Calculated properties

r²SCAN predicts that the (110) AsGaNi2 surface (P2_1/c) (no spin) has a work function of 4.84 eV. r²SCAN gives LaIr2Si2 (P4/nmm) a bulk modulus of 176 GPa.